First-principles data

Calculations on the reaction O(surface) + Br2(g) → 2 Br(surface) + 1/2 O2(g) on initially bare bixbyite In2O3(111) surface after replacement of 3.4 O/nm² with Br (2 Br per O replaced) (1.78 nm² cell) with RPBE//r2SCAN+rVV10 (remark: not checked against measurements; a rebuilt layer, which a real surface needn't reach) yield a coverage-averaged reaction energy, 0 → this coverage of -0.28 eV.
Calculations on the I3 (T2) stacking fault on (0001) in Ru [P63/mmc] with LDA on r2SCAN geometries (remark: not checked against measurements) yield a planar fault energy of 835 mJ/m².
With PBE0-D3(BJ)//ωB97X-D3(BJ), we obtain for the gas-phase dissociative ionization e⁻ + CoF(CO) → CoF⁺ + CO + 2 e⁻ (remark: not checked against measurements) a minimum energy thermochemically required for the reaction at 0 K of 10.67 eV.
Calculations on the reaction O-HfCl3* + H → O-HfCl2* + HCl (ligand's removal by a hydrogen atom; following O-H* + HfCl4 → O-HfCl3* + HCl; the grafted Hf is bonded to one O and one OH of the surface) on SiO2(101) surface (α-cristobalite) bearing 4.9 OH/nm² as single silanols (1.63 nm² cell) with r2SCAN+rVV10 (remark: not checked against measurements; a lower path may exist; no saddle was found) yield an activation energy from the adsorbed state of 0.86 eV and an energetic span of the reaction path, desorption included (largest rise from any state to a later one) of 0.86 eV.
With transition-state theory on PBE0-D3(BJ)//ωB97M-V with Lindemann falloff, we obtain for the gas-phase reaction Si(CH3)3(OC(CF3)(CHC(CF3)(O))) → Hhfac + Si(CH2)(CH3)2 (Hhfac: hexafluoroacetylacetone (enol)) (remark: the same calculation in ωB97M-V missed its lab check on main-group rates; the saddle lies below the separated products) a lg(k/s⁻¹) at 300 °C in 100 Pa of N2 of -12.2.
Calculations on HfO2:(Ta,N) in the polar Pca2₁ phase, 6.25% cation-site Ta and 3.12% anion-site N (stress-free, one quasi-random Hf30Ta2O62N2 cell) with r2SCAN (remark: not checked against measurements) yield an ε∞ (mean) of 4.87.
With HSE06 on r2SCAN+rVV10 geometries, we obtain for a free-standing (111) film of 2 cation layers cut from polar orthorhombic (Pca21) Hf0.5Zr0.5O2 (polar axis c, Hf and Zr in alternate planes, with 4 H2O taken up on each face and 1 × (H⁺ taken off on the positive face and H⁺ added on the negative face) per 45 Å² cell) (remark: not checked against measurements) a surface energy per unit area (mean of both faces, relative to the crystal and free H2O at 0 K) of -0.18 J/m², an energy above the monoclinic bulk (space group P21/c), with H2O referenced to the free molecule at 0 K of -60.1 meV per cation, an E_rel of the parent crystal (reference: bulk monoclinic P21/c) of 66.5 meV per cation and a ΔE per cell for H2O uptake by the bare film (ΔE < 0 is favorable) of -7.730 eV.
With RPBE + defect scattering theory, we obtain for nickel-site aluminum (Al(Ni)) in Ni2Si [Pnma, No. 62] (the 4c Ni site whose nearest neighbor is Si at 2.32 Å) (remark: not checked against measurements) an isotropic average of the dilute-limit defect resistivity per at.% of 14.3 μΩ cm per at.%.
With scalar-relativistic LDA, we obtain for a two-atom system of uncharged Mg and Hf in free space (lowest electronic state found, relative to the separate atoms) (remark: not checked against measurements; lacks spin-orbit coupling, which matters here) an interaction energy at a separation of 2.6 Å of -0.553 eV and an interaction energy at a separation of 2.8 Å of -0.722 eV.
With PBEsol, we obtain for scandium-doped wurtzite AlN (37.5% of cation sites) (stress-free, one quasi-random Al30Sc18N48 cell) (remark: the same calculation in r2SCAN+rVV10 missed its lab check) a thickness-mode electromechanical coupling coefficient kt² of 27.1 %.
Calculations on a zinc interstitial defect (Zn(i)) in diamond-cubic Ge (in its lowest form at each charge) with r2SCAN yield a one third of the trace of the isotropic elastic dipole tensor, Tr(P)/3, in the +2 charge state with the Fermi energy at the valence-band edge (positive if the defect expands the lattice) of 7.8 eV.
With HSE06 on r2SCAN geometries, we obtain for an In atom (bonded to 6 O; 3.61 Å from the defect) at an O vacancy (charge +2; the missing O was bonded to 1 In and 3 Zn; nearest metals Zn at 2.0 Å, Zn at 2.2 Å, Zn at 2.5 Å, In at 2.6 Å and Zn at 3.4 Å) in amorphous indium zinc oxide with an atomic In:Zn ratio of 1:1 (remark: such values missed their lab check, which had only other elements; a learned potential made the glass) a ¹¹⁵In NMR quadrupolar coupling parameter C_Q of 228 MHz.
Calculations on gaseous Se(SiMe3)2⁻ (doublet, anion of: bis(trimethylsilyl)selenium) with ωB97X-D3(BJ) (remark: the ion is at best metastable) yield a net atomic charge of selenium in the Hirshfeld scheme of -0.44 e, a least positive Hirshfeld charge on one trimethylsilyl ligand of -0.33 e, a most positive Hirshfeld charge on one trimethylsilyl ligand of -0.23 e, a Hirshfeld spin population on the Se atom of 0.22, a lowest Hirshfeld spin population on one trimethylsilyl ligand of 0.07 and a highest Hirshfeld spin population on one trimethylsilyl ligand of 0.71.
Calculations on Be4B [P4/nmm, No. 129] (r2SCAN structure) with PBEsol + Boltzmann transport with a constant mean free path (remark: the same calculation in r2SCAN missed its lab check; so anisotropic that a polycrystal's value can lie far from the mean) yield an ordinary Hall coefficient R0 at 295 K in a weak field parallel to a (negative for electron-like carriers) of 1.34 ×10⁻¹⁰ m³/C, a RH (ordinary, B → 0, B ∥ c, T = 295 K, negative if electron-like) of -0.574 ×10⁻¹⁰ m³/C and an orientation-averaged normal Hall coefficient at 295 K (low field, negative for n-type conduction) of 0.703 ×10⁻¹⁰ m³/C.
Calculations on the process e⁻ + TiF2(OH) → TiF2 + OH⁻ (dissociative attachment, gas phase) with CCSD(T)//ωB97X-D3(BJ) (remark: not checked against measurements) yield a minimum energy thermochemically required for the reaction at 0 K of 3.58 eV.
Calculations on TiCl3 adsorbed on Al-terminated γ-TiAl(110) with optB88-vdW//rev-vdW-DF2 (remark: the same calculation in rev-vdW-DF2 missed its lab check) yield a binding energy to the surface (negative if bound) of -2.75 eV and a ΔEf (vs. Ti(s), HCl(g), H2(g)) of -5.67 eV.
With B2GP-PLYP-D3(BJ)//ωB97X-D3(BJ), we obtain for gaseous AsF3 (name: arsenic trifluoride) (remark: not checked against measurements) an IP_ad of 12.30 eV, an adiabatic EA of 0.63 eV and a vertical detachment energy (VDE) of the anion of 2.87 eV.
Calculations on tungsten interstitial in amorphous Ti42Si8N50 (relaxed from the largest voids, mean over sites) with RPBE on r2SCAN geometries (remark: not checked against measurements; a learned potential made the glass; the glass settled further at some sites) yield an E_sol (ref. bulk W) of 1.11 eV.
With r2SCAN, we obtain for the gallium-vacancy pair (Ga(Zn)–V(In)) in InGaZnO4 [P2/m, No. 10] (Ga and Zn ordered in rows, charge -2, on the In site with 6 O at 2.15 to 2.21 Å) (remark: such values missed their lab check) a defect-induced change in the 1s binding energy of one oxygen atom 1.2 Å from the center of the defect (initial-state model, relative to the perfect crystal) of -1.13 eV, a defect-induced change in the 1s binding energy of one oxygen atom 2.0 Å from the center of the defect (initial-state model, relative to the perfect crystal) of -0.05 eV, an O 1s binding-energy shift from the defect-free crystal in the initial-state approximation (average of 2 atoms 2.8 Å from the defect center) of -1.43 eV, an O 1s binding-energy shift from the defect-free crystal in the initial-state approximation (average of 2 atoms 3.1 Å from the defect center) of 0.01 eV, an O 1s binding-energy shift from the defect-free crystal in the initial-state approximation (average of 2 atoms 3.3 Å from the defect center) of -1.44 eV and an O 1s binding energy shift from the defect-free crystal in the initial-state approximation, for one atom 4.0 Å from the defect centre (lower value of 2 site types at this distance) of -1.71 eV.
Calculations on an inhibitor layer of acetylacetone (enol) (bound by Hacac + OH* → C5H7O2* + H2O) on native-oxide model for ruthenium consisting of a disordered RuO2 layer on Ru(0001) with 3.8 OH per square nanometre (1.57 nm² cell) with RPBE//r2SCAN+rVV10 (remark: r2SCAN+rVV10 missed its lab check on layers' densities and losses; its electronic state is in doubt; one patch of a glass that a learned potential made; sensitive to the site) yield a reaction energy per added molecule from 0 to 0.6 per nm² of -0.13 eV, a reaction energy per added molecule from 0.6 to 1.3 per nm² of 0.72 eV, a reaction energy per added molecule from 1.3 to 1.9 per nm² of 0.65 eV, a reaction energy per added molecule from 1.9 to 2.5 per nm² of 0.93 eV and a reaction energy per added molecule from 2.5 to 3.2 per nm² of 2.50 eV.
With r2SCAN, we obtain for an O atom (of a hydroxyl; neighbours Ga at 1.91 Å (which has 4 O), Ga at 1.97 Å (5 O); H at 0.999 Å; 1.0 Å from the defect) at interstitial H (charge +1; as a hydroxyl; nearest metals Ga at 2.3 Å, Ga at 2.4 Å, Ga at 2.5 Å, In at 3.1 Å and In at 3.2 Å) in amorphous indium gallium oxide with an atomic In:Ga ratio of 1:5 (remark: not checked against measurements; a learned potential made the glass; without the cell's charged background, about 0.2 eV higher per unit of positive charge; with the core hole its sign may differ) an initial-state O 1s binding energy relative to the average for oxygen in the defect-free film of 1.09 eV and a change in the atom's initial-state O 1s binding energy on introducing the defect of 1.39 eV.
Calculations on a freestanding 1.68 nm (10-10) film of MoP [P-6m2, No. 187] (12 atomic layers, unlike faces with the top one P-terminated, 300 K, current along [0001]) with RPBE on rescaled r2SCAN geometries (remark: not checked against measurements) yield a ballistic conductance per unit width for a Fermi level shift of -0.2 eV of 12.1 G₀/nm, a ballistic conductance per unit width for a Fermi level shift of -0.1 eV of 12.8 G₀/nm, a ballistic conductance per unit width for a Fermi level shift of +0.1 eV of 11.1 G₀/nm and a ballistic conductance per unit width for a Fermi level shift of +0.2 eV of 10.9 G₀/nm.
Calculations on Hf0.5Zr0.5O2 with the monoclinic P21/c structure, Y acceptors on 6.25% of the cation sublattice, O-site vacancies (1.56%) providing charge compensation (clamped to the polar phase's (111) plane at +3% biaxial strain, in its own lowest orientation, one quasi-random Hf15Zr15Y2O63 cell) with r2SCAN+rVV10 yield an effective coordination number of O of 3.4 and a d_mean(O), bond length of 2.135 Å.
With HSE06, we obtain for the arsenic-vacancy pair (As(Si)–V(C)) in 4H-SiC (4H polytype, charge +2, spin 1/2, on the hexagonal site of C and the hexagonal site of Si, about C3v symmetry, nucleus: Si with 3 C at 1.84 to 1.85 Å, 3.18 Å from the atom with the most spin, mean of 3 alike) (remark: the isotropic part lacks core polarization) a ²⁹Si A-tensor principal component of least magnitude of -33.8 MHz, a ²⁹Si hyperfine parameter A2 (principal values ordered by magnitude) of -35.3 MHz and a ²⁹Si principal hyperfine coupling constant of largest magnitude of -71.1 MHz.